DFT results

HSE06 hybrid DFT predicts that Hf substituting for Sc (site 2 of 3) in Sc8C5 in C2/m (1 in 16) has a density of states within about 0.4 eV of the Fermi level of 0.396 states/eV per atom.
DFT (PBEsol) predicts that VY2AsO8 in I-4m2 has an energy of formation of -2.7 eV per atom.
PET-OMat-S (machine-learned potential) gives Mg2Zn5Hg3S6Se4 in C2 a transverse speed of sound in a polycrystal of 2.057 km/s and an elastic Debye temperature of 237.9 K.
DFT (PBEsol) gives the (0001) surface of CmCl3 in P63/m (film thickness 8.2 Å) a surface energy of 0.4 J/m².
HSE06 hybrid DFT gives TaCu3 in P4/mmm a density of states within about 0.4 eV of the Fermi level of 0.484 states/eV per atom.
r2SCAN meta-GGA gives the (11-20) surface of GaTi6C in R-3 (film thickness 7.7 Å) a mean distance to the nearest neighbour of 2.140 Å, a distance between the film's outermost nuclei of 6.761 Å and a shortest distance between two atoms of 1.990 Å.
r2SCAN+SOC gives the (11-20) surface of AlAuSr2 in R3m (film thickness 4.5 Å) (remark: doubtful: it includes the strain energy of another functional's geometry) a surface energy of 0.6 J/m².
r2SCAN meta-GGA predicts that a Na-on-Ba substitution (site 2 of 3) in Ta2Ba4O9 in P63/m (1 out of 8) has a lattice constant a of 6.076 Å, a lattice constant c of 15.73 Å, a mean distance from the doped site to its 6 nearest neighbours of 2.330 Å and a change in volume per atom of -5.500 %.
MACE-MPA-0 (machine-learned potential) gives a neutral O interstitial in SrCaY4S8 in R3m (28-atom cell, from the pure elements) a defect formation energy of -1.7 eV.
HSE12s predicts that SnHfGe2O8 in C2/m has a calculated widest gap near the Fermi level of 4.188 eV and a calculated gap between filled and empty levels of 4.188 eV.
r2SCAN meta-GGA gives ordered Zr0.5Ti0.5Pt5 in C2/m a volume of 16 Å³ per atom.
DFT (PBEsol) predicts that the (10-10) surface of FeB4 in P63/mmc (film thickness 7.4 Å) has a surface energy of 2.5 J/m².
SevenNet-0 (machine-learned potential) predicts that a C-on-N substitution (site 2 of 2) in Ti3Hf2N4 in P-3m1 (1 out of 16) has a substitution energy of 1.4 eV.
SevenNet-0 (machine-learned potential) gives a neutral Hf monovacancy (14-fold site) in IrHf6Sb2 in P31m (27-atom cell, chemical potentials of the pure elements) a defect formation energy of 1.5 eV.
r2SCAN meta-GGA predicts that the (110) surface of PtGe2 in Fm-3m (film thickness 10.6 Å) has a density of states within about 0.2 eV of the Fermi level of 0.337 states/eV per atom.
r2SCAN meta-GGA gives neutral Y on the Mn site in Mn2YB2 in I4/mmm (25-atom cell, chemical potentials of the pure elements) a defect formation energy of 4.1 eV.
SevenNet-l3i5 (machine-learned potential) predicts that AlIn5As3Sb3 in Amm2 has a volume of 26 Å³ per atom.
DFT (PBEsol) gives a neutral Pt-on-Si antisite in Zr2PtSi2 in Immm (35-atom cell) a density of states within about 0.4 eV of the Fermi level of 0.553 states/eV per atom.
BEEF-vdW predicts that a neutral Mo vacancy (next to 6 S) in NbMo3S7Se in Cm (24-atom cell, from the pure elements) (remark: doubtful: it includes the strain energy of another functional's geometry) has a defect formation energy of 4.8 eV.
r2SCAN meta-GGA gives the (010) surface of CoZrSi in Pnma (film thickness 7.6 Å) a work function of 4.2 eV.
r2SCAN meta-GGA gives CuCoHf2 in P4/mmm a spin polarisation near the Fermi level of 14.18 % and a largest spin moment on one atom of 1.451 μB.
HSE06 hybrid DFT predicts that Ti substituting for Sc in Sc2Mn2O7 in Fd-3m (1 in 8) has a calculated widest gap near the Fermi level of 2.204 eV, a calculated gap between filled and empty levels of 0.000 eV, a net spin moment of the cell of 25 μB and a largest spin moment on one atom of 3.273 μB.
DFT (PBEsol) gives the (101) surface of Co2Fe6N in I4/mmm (film thickness 12.3 Å) a net moment of 1.9 μB per atom.
DFT-LDA predicts that Ir5VNb2 in Amm2 (remark: doubtful: it includes the strain energy of another functional's geometry) has an energy of formation of -0.5 eV per atom.
SCAN+rVV10 predicts that the (100) surface of BaSiTe3 in P-1 (film thickness 5.6 Å) has an ionization potential of 5.2 eV.
HSE06+BSE gives Na5HClF3 in Cm a binding energy of the lowest direct exciton of 1.560 eV, an energy of the lowest bright exciton of 4.631 eV and a refractive index at 589 nm with excitons of 1.627.
DFT (PBEsol) gives CoMn3 in Pm-3m (remark: doubtful) a density of states within about 0.4 eV of the Fermi level of 1.383 states/eV per atom.
r2SCAN+rVV10 predicts that Zn2Cd2S3Se in Fmm2 (remark: doubtful: it includes the strain energy of another functional's geometry) has an energy of formation of -0.9 eV per atom.
PET-MAD-S 1.6 (machine-learned potential) predicts that SnBe2SiSb3As in P1 has an energy of formation of 0.0 eV per atom.
DFT-LDA predicts that the (110) surface of Pt3Co in Pmmm (film thickness 6.6 Å) has a density of states within about 0.2 eV of the Fermi level of 1.586 states/eV per atom and a largest spin moment on one atom of 2.000 μB.
DFT (PBEsol) predicts that the (001) surface of In2BiTe in Cmcm (15.3 Å film) has a density of states within about 0.2 eV of the Fermi level of 0.288 states/eV per atom.
DFT (PBEsol) predicts that a neutral Lu vacancy (8-fold site) in Lu5Tl3 in P63/mcm (32-atom cell) has a density of states within about 0.4 eV of the Fermi level of 1.038 states/eV per atom.